Simulation summary

Crystal & Functional & CBO (second layer − the first layer) [eV] & VBO (first layer − the second layer) [eV] & Calculated band gap E$_{g}$ of the first layer [eV] & Calculated band gap E$_{g}$ of the second layer [eV] \\
\hline
InAs$_{0.8125}$P$_{0.1875}$/AlSb heterostructure, coherently strained to (001)-oriented GaSb & HSE06 with spin–orbit coupling & 1.31 & -0.243 & 0.393 & 1.46 \\
ZnTe/MgS heterostructure, coherently strained to (110)-oriented MgS$_{0.3125}$Se$_{0.6875}$ & HSE06 with spin–orbit coupling & -0.320 & 2.57 & 1.80 & 4.05 \\
In$_{0.25}$Ga$_{0.75}$As$_{0.4375}$P$_{0.5625}$/In$_{0.25}$Al$_{0.625}$Ga$_{0.125}$As$_{0.1875}$P$_{0.8125}$ heterostructure, coherently strained to (001)-oriented GaAs & HSE06 with spin–orbit coupling & -0.00485 & 0.431 & 1.60 & 2.02 \\
Si$_{0.125}$Ge$_{0.8125}$Sn$_{0.0625}$/Si$_{0.84375}$Ge$_{0.15625}$ heterostructure, coherently strained to (001)-oriented Si$_{0.5}$Ge$_{0.5}$ & HSE06 with spin–orbit coupling & -0.471 & 0.706 & 0.614 & 0.849 \\